scalar-relativistic r²SCAN gives the Re–Ir pair (neutral atoms, isolated) (minimum-energy electronic state among those found) a highest occupied orbital energy (0.45 Å apart) of -2.90 eV, a highest occupied orbital energy (0.5 Å apart) of -3.51 eV, a highest occupied orbital energy (0.6 Å apart) of -3.95 eV, a highest occupied orbital energy (0.7 Å apart) of -3.65 eV, a highest occupied orbital energy (0.8 Å apart) of -3.70 eV and a highest occupied orbital energy (0.9 Å apart) of -4.82 eV.